DFT results

Formula  Space group  Case  Theory  Remark  Result
PdCoZr4P2  #6  -  HSE  -  average DOS within approximately ±0.2 eV of the Fermi level 0.450 states/eV per atom
AgAcSeO6  #149  -  rMS-RPBEl  -  average DOS within approximately ±0.2 eV of the Fermi level 0.865 states/eV per atom
Ga4Ta2Sc  #139  -  AM05  -  average DOS within approximately ±0.2 eV of the Fermi level 0.393 states/eV per atom
TiWS2Se2  #187  under biaxial strain of +2.4% in the (0001) plane, other dimensions fixed  optB88-vdW  doubtful: the average over energy may be far from the value at the Fermi level itself, and can even change the other way  average DOS within approximately ±0.2 eV of the Fermi level 0.499 states/eV per atom
Ga2RuHf  #63  -  optB88-vdW  -  average DOS within approximately ±0.2 eV of the Fermi level 0.710 states/eV per atom
MnFe5PtNi  Amm2  -  r²SCAN  -  average DOS within approximately ±0.2 eV of the Fermi level 0.476 states/eV per atom; spin polarization near the Fermi level -41.02 %; largest atomic spin magnetic moment 3.452 μ_B
WCu2MgN4  #121  under uniaxial strain of +3% in the [100] direction  BLYP  -  average DOS within approximately ±0.2 eV of the Fermi level 0.703 states/eV per atom
NbAl6  C2/m  -0.8% uniaxial strain along [001]  HSE  -  average DOS within approximately ±0.2 eV of the Fermi level 0.327 states/eV per atom; total energy per atom referenced to zero strain 0.636 meV atom⁻¹; tension-positive uniaxial stress -1.347 GPa
FeHfBC  #129  +1.5% equibiaxial strain in (001)  DFT-LDA  not the ground state  average DOS within approximately ±0.2 eV of the Fermi level 0.406 states/eV per atom; spin polarization near the Fermi level -46.18 %; largest atomic spin magnetic moment 1.243 μ_B
Al3BN2P2  #156  -  DFT-LDA  -  average DOS within approximately ±0.2 eV of the Fermi level 0.051 states/eV per atom
Fe3DyB2  #191  -  r²SCAN  doubtful  average DOS within approximately ±0.2 eV of the Fermi level 1.039 states/eV per atom
Pd5Re  #65  +2.4% equibiaxial strain in (001)  HSE  -  average DOS within approximately ±0.2 eV of the Fermi level 0.602 states/eV per atom; total energy per atom referenced to zero strain 13.03 meV atom⁻¹; average in-plane stress (tensile positive) 5.526 GPa
NiCo3Yb2Si4  #21  -  HSE  -  average DOS within approximately ±0.2 eV of the Fermi level 0.304 states/eV per atom
TiBaP2  #166  -  rev-vdW-DF2  -  average DOS within approximately ±0.2 eV of the Fermi level 0.261 states/eV per atom; mean Fermi speed 4.870 10⁵ m/s
HfTi2PbO6  #225  at 8 GPa  GGA-PBEsol  doubtful  average DOS within approximately ±0.2 eV of the Fermi level 0.444 states/eV per atom; largest atomic spin magnetic moment 0.590 μ_B
L12 Rh3Ti  -  shear strain of +5.4% between the [110] and [001] directions  DFT-LDA  -  average DOS within approximately ±0.2 eV of the Fermi level 0.918 states/eV per atom; mean Fermi speed 4.073 10⁵ m/s; total energy per atom referenced to zero strain 24.61 meV atom⁻¹; tangential stress 10.75 GPa
AlPtNiTi  #216  -  GGA-PBEsol  -  average DOS within approximately ±0.2 eV of the Fermi level 0.840 states/eV per atom; mean Fermi speed 2.883 10⁵ m/s
Sb2Ga2Se3Te3  #10  shear strain of +5.4% between the [010] and [100] directions  r2SCAN+rVV10  -  average DOS within approximately ±0.2 eV of the Fermi level 0.326 states/eV per atom
V4CrFe3  P4/mmm  -  GGA-PBEsol  -  average DOS within approximately ±0.2 eV of the Fermi level 1.084 states/eV per atom; spin polarization near the Fermi level 50.25 %; largest atomic spin magnetic moment 0.874 μ_B
AlCo7  #225  under biaxial strain of +1.6% in the (001) plane, other dimensions fixed  v2-sregTM  -  average DOS within approximately ±0.2 eV of the Fermi level 0.708 states/eV per atom; spin polarization near the Fermi level -42.68 %; largest atomic spin magnetic moment 1.680 μ_B
Ti2Se3  #166  under uniaxial strain of +2% in the [11-20] direction  HSE  -  average DOS within approximately ±0.2 eV of the Fermi level 0.401 states/eV per atom
Bi2CdO6  #12  -  r²SCAN  doubtful: the average over energy may be far from the value at the Fermi level itself, and can even change the other way  average DOS within approximately ±0.2 eV of the Fermi level 0.298 states/eV per atom
AuGaTe2  #166  same cell size and shape as ScAuTe2  MS0  -  average DOS within approximately ±0.2 eV of the Fermi level 0.551 states/eV per atom; mean Fermi speed 8.248 10⁵ m/s
cubic perovskite MoBaO3  -  -  HSE  -  average DOS within approximately ±0.2 eV of the Fermi level 0.305 states/eV per atom
simple cubic arsenic  -  -  GGA-PBEsol  -  average DOS within approximately ±0.2 eV of the Fermi level 0.422 states/eV per atom; mean Fermi speed 16.34 10⁵ m/s
plutonium monosulfide  #194  atoms initially in the NiAs-type arrangement  DFT-LDA  -  average DOS within approximately ±0.2 eV of the Fermi level 2.957 states/eV per atom; mean Fermi speed 0.876 10⁵ m/s; spin polarization near the Fermi level 87.69 %; largest atomic spin magnetic moment 5.283 μ_B
Cs4RbKAs2  P-6m2  -  PBEsol+D3(BJ)  -  average DOS within approximately ±0.2 eV of the Fermi level 0.442 states/eV per atom
CoHf4Zr  #123  -  r²SCAN  -  average DOS within approximately ±0.2 eV of the Fermi level 1.025 states/eV per atom
dimanganese boride  #140  under uniaxial strain of +3% in the [100] direction  r²SCAN  -  average DOS within approximately ±0.2 eV of the Fermi level 0.765 states/eV per atom; total energy per atom referenced to zero strain 9.632 meV atom⁻¹; tension-positive uniaxial stress 12.00 GPa
Al4IrRh3  #123  -2% equibiaxial strain in (110)  GGA-PBEsol  -  average DOS within approximately ±0.2 eV of the Fermi level 0.290 states/eV per atom; total energy per atom referenced to zero strain 14.78 meV atom⁻¹; average in-plane stress (tensile positive) -9.360 GPa
AgRh5P  #123  same cell size and shape as Pd5AgP  GGA-PBEsol  -  average DOS within approximately ±0.2 eV of the Fermi level 1.188 states/eV per atom
Ag4Au5  #139  -  r2SCAN+rVV10  -  average DOS within approximately ±0.2 eV of the Fermi level 0.262 states/eV per atom